| Crystal | Space group | Theory | Static refractive index n(0) | High-frequency dielectric constant | n at 589 nm | Δn (long-wavelength limit) | Δn at 589 nm | Direct absorption onset at α = 1 μm⁻¹ [eV] |
|---|---|---|---|---|---|---|---|---|
| Ba5BiSbO2 | #123 | r2SCAN shifted to the HSE06 gap + SOC | 2.84 | 8.08 | 3.02 | 0.283 | 0.063 | 0.74 |
| Tl4PuO5 | I4/m | r2SCAN shifted to the HSE06 gap | 2.52 | 6.35 | 2.69 | 0.115 | 0.177 | 2.02 |